Calculated properties

vacuum-separated HfO2 (100) slab containing 6 cation layers and constructed from the monoclinic structure (space group P21/c), with 1 HF taken up on each face per 27 Å² cell
functional: HSE06 on r2SCAN+rVV10 geometries
remark: not checked against measurements; sensitive to the arrangement of H; the k-mesh can miss a band edge
ionisation energy (mean of both faces): 9.11 eV
electron affinity (mean of both faces): 3.32 eV
calculated band gap (counting any surface states): 5.79 eV